Computed values

formula	case	method	remark	⁶⁷Zn NQCC (C_Q) [MHz]
a-InGaZnO4 at a low density of 5.53 g/cm³	Zn atom (bonded to 5 O; to 3 O without the defect; 2.60 Å from the defect) at interstitial H (charge +1; as a hydroxyl; nearest metals Ga at 2.3 Å, Zn at 2.6 Å, Zn at 2.9 Å, Zn at 3.6 Å and Zn at 3.6 Å)	HSE06 on r2SCAN geometries	such values missed their lab check; a learned potential made the glass; includes a lasting rearrangement of the glass	30.3